Simulation summary

We ran r²SCAN on Ni migration by the interstitial mechanism in Mo2N (I41/amd) and found that its Bader charge of Ni in the lowest-energy configuration is -0.70 e, its magnetic moment of Ni in the lowest-energy state is 0.0 μB, its defect relaxation volume in the ground state is 12.8 Å3, its minimum Ni-Mo distance in the ground state is 2.24 Å and its minimum Ni-N distance in the ground state is 2.85 Å.
When Se on O's site in InGaZnO4 (P2/m) (with its cations ordered, in its lowest form at each charge) is calculated with HSE06 (remark: its two charges lie on unlike sites or axes; not checked against measurements), the ε(+2/0) − E_VBM at ΔV/V = -1.5% (hydrostatic) is 1.180 eV, the ε(+2/0) − E_VBM at ΔV/V = +1.5% (hydrostatic) is 1.265 eV, the defect level E(+2/0) − Ev, (001) biaxial strain of -2% is 1.286 eV, the defect level E(+2/0) − Ev, (001) biaxial strain of +2% is 1.224 eV, the CTL (+2/0) referenced to the valence band edge at -1% strain, uniaxial loading along [100] is 1.217 eV and the CTL (+2/0) referenced to the valence band edge at +1% strain, uniaxial loading along [100] is 1.213 eV.